beta-Ga2O3 [C2/m], F on O's site next to In on Ga's site, charge +1, on the Ga site with 6 O at 1.94 to 2.07 Å and the O site with 3 Ga at 1.84 to 1.94 Å
functional: r²SCAN
q$_{Bader}$(O) averaged over 2 atoms 3.1 Å from the defect center: -1.29 e
Bader charge of one O atom 3.2 Å from the defect center: -1.30 e
Bader charge of one O atom 3.3 Å from the defect center: -1.31 e
Bader charge of one O atom 3.7 Å from the defect center: -1.28 e
q$_{Bader}$(O) averaged over 2 atoms 3.8 Å from the defect center: -1.29 e
Bader charge of one O atom 3.9 Å from the defect center: -1.30 e

Ga$_{3}$AlP$_{4}$ [P$\bar{4}$3m, No. 215], H replacing P ($\mathrm{H_{P}}$), chemically ordered alloy, growth conditions giving the lowest formation energy, Δμ(H) = -0.71 eV, Δμ(P) = -1.05 eV with respect to elemental H and P
functional: r2SCAN with HSE06 band edges
remark: not checked against measurements
defect formation energy ΔH$_{D}$,q (q = +2, E$_{F}$ = E$_{V}$): 1.49 eV
defect formation energy ΔH$_{D}$,q (q = +1, E$_{F}$ = E$_{V}$): 2.56 eV
defect formation energy ΔH$_{D}$,q (q = 0, E$_{F}$ = E$_{V}$): 3.24 eV
defect formation energy ΔH$_{D}$,q (q = -1, E$_{F}$ = E$_{V}$): 4.88 eV
defect formation energy ΔH$_{D}$,q (q = -2, E$_{F}$ = E$_{V}$): 6.68 eV
defect formation enthalpy with the Fermi energy at midgap: 3.24 eV